Ta3Si5C8 in P3m1, Nb_Ta (site 1 of 3), 16.7% Nb doping by HSEsol -> electronic density of states near the Fermi level (within about 0.4 eV) 0.234 states/eV per atom
TiAg2Al9 in P4/mmm, V_Ag×, 48-atom simulation cell by PBEsol -> electronic density of states near the Fermi level (within about 0.4 eV) 0.411 states/eV per atom